rhombohedral SrBiFeTiO$_{6}$ (R3) by r2SCAN+U -> rms displacement at 298 K (Sr, c) 0.086 Å, rms displacement at 298 K (Sr, perpendicular to c) 0.084 Å, rms displacement at 298 K (Bi, c) 0.066 Å, rms displacement at 298 K (Bi, perpendicular to c) 0.089 Å, rms displacement at 298 K (Fe, c) 0.070 Å, rms displacement at 298 K (Fe, perpendicular to c) 0.068 Å
monoclinic ZnSnSbP (Cc) by r2SCAN+rVV10 -> rms displacement at 298 K (Sb, a) 0.097 Å, rms displacement at 298 K (Sb, b) 0.097 Å, rms displacement at 298 K (Sb, c) 0.100 Å, rms displacement at 298 K (P, a) 0.096 Å, rms displacement at 298 K (P, b) 0.097 Å, rms displacement at 298 K (P, c) 0.095 Å
LiSbS2 (C2/c) by r2SCAN -> rms displacement at 298 K (Li, a) 0.283 Å, rms displacement at 298 K (Li, b) 0.268 Å, rms displacement at 298 K (Li, c) 0.208 Å, rms displacement at 298 K (Sb, a) 0.117 Å, rms displacement at 298 K (Sb, b) 0.115 Å, rms displacement at 298 K (Sb, c) 0.136 Å
orthorhombic BaAu$_{2}$GeS$_{4}$ (C222$_{1}$) by r2SCAN -> rms displacement at 298 K (Ge, a) 0.093 Å, rms displacement at 298 K (Ge, b) 0.121 Å, rms displacement at 298 K (Ge, c) 0.124 Å, rms displacement at 298 K (S, a) 0.115 Å, rms displacement at 298 K (S, b) 0.134 Å, rms displacement at 298 K (S, c) 0.134 Å
Cd2Ge2AsP3 (C2) by r2SCAN -> rms displacement at 298 K (Cd, a) 0.119 Å, rms displacement at 298 K (Cd, b) 0.113 Å, rms displacement at 298 K (Cd, c) 0.112 Å, rms displacement at 298 K (Ge, a) 0.086 Å, rms displacement at 298 K (Ge, b) 0.089 Å, rms displacement at 298 K (Ge, c) 0.088 Å
orthorhombic CoFeS$_{2}$ (Aem2) by r2SCAN+rVV10 -> rms displacement at 298 K (S, a) 0.100 Å, rms displacement at 298 K (S, b) 0.098 Å, rms displacement at 298 K (S, c) 0.113 Å
monoclinic RbAu(IO$_{3}$)$_{4}$ (C2) by r2SCAN -> rms displacement at 298 K (I, a) 0.103 Å, rms displacement at 298 K (I, b) 0.120 Å, rms displacement at 298 K (I, c) 0.106 Å, rms displacement at 298 K (O, a) 0.137 Å, rms displacement at 298 K (O, b) 0.144 Å, rms displacement at 298 K (O, c) 0.141 Å
tetragonal SrCaCu$_{2}$F$_{8}$ (I$\bar{4}$) by r2SCAN -> rms displacement at 298 K (F, c) 0.144 Å, rms displacement at 298 K (F, perpendicular to c) 0.130 Å
monoclinic Ti(AsO$_{4}$)F (C2/c) by r2SCAN -> rms displacement at 298 K (Ti, a) 0.072 Å, rms displacement at 298 K (Ti, b) 0.087 Å, rms displacement at 298 K (Ti, c) 0.072 Å, rms displacement at 298 K (As, a) 0.069 Å, rms displacement at 298 K (As, b) 0.074 Å, rms displacement at 298 K (As, c) 0.070 Å
monoclinic SnO(SO$_{4}$) (C2/c) by r2SCAN -> rms displacement at 298 K (Sn, a) 0.078 Å, rms displacement at 298 K (Sn, b) 0.084 Å, rms displacement at 298 K (Sn, c) 0.062 Å, rms displacement at 298 K (S, a) 0.076 Å, rms displacement at 298 K (S, b) 0.080 Å, rms displacement at 298 K (S, c) 0.084 Å
LaNiIO6 (P312) by r2SCAN -> rms displacement at 298 K (O, c) 0.094 Å, rms displacement at 298 K (O, perpendicular to c) 0.090 Å
BaAgAuGeSe4 (C2) by r2SCAN+rVV10 -> rms displacement at 298 K (Au, a) 0.153 Å, rms displacement at 298 K (Au, b) 0.142 Å, rms displacement at 298 K (Au, c) 0.122 Å, rms displacement at 298 K (Ge, a) 0.105 Å, rms displacement at 298 K (Ge, b) 0.122 Å, rms displacement at 298 K (Ge, c) 0.101 Å
triclinic SrAg$_{2}$SiSeS$_{3}$ (P1) by r2SCAN -> rms displacement at 298 K (Si, a) 0.098 Å, rms displacement at 298 K (Si, b) 0.097 Å, rms displacement at 298 K (Si, c) 0.099 Å, rms displacement at 298 K (Se, a) 0.120 Å, rms displacement at 298 K (Se, b) 0.120 Å, rms displacement at 298 K (Se, c) 0.111 Å
rhombohedral Sr$_{2}$AgRuO$_{6}$ (R3) by r2SCAN -> rms displacement at 298 K (O, c) 0.127 Å, rms displacement at 298 K (O, perpendicular to c) 0.122 Å
monoclinic CuAs$_{2}$O$_{6}$ (C2/m) by r2SCAN -> rms displacement at 298 K (O, a) 0.068 Å, rms displacement at 298 K (O, b) 0.071 Å, rms displacement at 298 K (O, c) 0.075 Å
AgGe2As3 (Cc) by r2SCAN -> rms displacement at 298 K (Ag, a) 0.129 Å, rms displacement at 298 K (Ag, b) 0.135 Å, rms displacement at 298 K (Ag, c) 0.139 Å, rms displacement at 298 K (Ge, a) 0.099 Å, rms displacement at 298 K (Ge, b) 0.098 Å, rms displacement at 298 K (Ge, c) 0.099 Å